Calculated properties

gaseous WH2Cl2⁻ (quartet, anion of: dichlorodihydridotungsten) was studied in B2GP-PLYP-D3(BJ)//ωB97X-D3(BJ) (remark: the doublet is spin-contaminated, so the true gap may differ much), where its change in electronic energy from quartet to doublet equals 0.40 eV.

Within B2GP-PLYP-D3(BJ)//ωB97X-D3(BJ), gaseous Fe(NO) (name: nitrosyliron) (remark: the doublet is spin-contaminated, so the true gap may differ much; a ground state's spin is unsure) is found to have a change in electronic energy from quartet to doublet of 0.19 eV.